| compound | space group | theory | volume [Å³/atom] |
|---|---|---|---|
| ZnCd2STe2 | P3m1 | N12 | 29.3 |